DFT results

r2SCAN meta-GGA run on Sr2Au2ZnSi5 (Amm2) finished: lowest zone-centre optic mode frequency (negative when imaginary) = 69.95 cm⁻¹
HISS+SOC run on barium metaniobate (C2/m), -2.4% uniaxial strain along [001], other dimensions held finished: lowest zone-centre optic mode frequency (negative when imaginary) = 86.41 cm⁻¹
SevenNet-0+D3(BJ) (machine-learned potential) run on InGaBi2S2 (Cm) finished: lowest zone-centre optic mode frequency (negative when imaginary) = 23.59 cm⁻¹
r2SCAN meta-GGA run on In3AsSb2 (P-4m2) finished: lowest zone-centre optic mode frequency (negative when imaginary) = 33.20 cm⁻¹, mean κ_lat (T = 300 K) = 10.55 W/(m K), κph(300 K) perpendicular to the c axis = 11.43 W/(m K), c-axis component of the lattice thermal conductivity tensor at room temperature = 8.801 W/(m K), mean phonon thermal conductivity κph at room temperature, excluding phonon-isotope scattering = 10.59 W/(m K)
r2SCAN meta-GGA run on CoNiCuAl2 (P3m1) finished: lowest zone-centre optic mode frequency (negative when imaginary) = 143.7 cm⁻¹
PET-OMat-S (machine-learned potential) run on PtTe5 (P2/m), +1.12% shear strain between [010] and [100] finished: lowest zone-centre optic mode frequency (negative when imaginary) = 41.50 cm⁻¹
r2SCAN meta-GGA run on MgTeO4 (I-4) finished: lowest zone-centre optic mode frequency (negative when imaginary) = 93.90 cm⁻¹
GAM run on CdHg3Te4 (R3m), at 0.5 GPa finished: lowest zone-centre optic mode frequency (negative when imaginary) = 17.86 cm⁻¹
PET-OMAD-S (machine-learned potential) run on In2B4As3Sb3 (P3m1) finished: lowest zone-centre optic mode frequency (negative when imaginary) = 21.44 cm⁻¹
DFT (PBEsol) run on magnesium monosulfide (P3m1) finished: lowest zone-centre optic mode frequency (negative when imaginary) = 45.14 cm⁻¹, average high-frequency dielectric constant = 4.141, isotropically averaged refractive index n(λ → ∞) = 2.035, birefringence (ne − no) = 0.018; vs expt.: MgS (Fm-3m): refractive index = 2.271 (at 589 nm, 298 K); MgS (rock-salt, Fm-3m): electronic permittivity = 5.11
PET-OMat-S (machine-learned potential) run on TiIrAgAl6 (P4mm) finished: lowest zone-centre optic mode frequency (negative when imaginary) = 22.96 cm⁻¹
DFT (PBEsol) run on Be4IrIn (F-43m) finished: lowest zone-centre optic mode frequency (negative when imaginary) = 167.3 cm⁻¹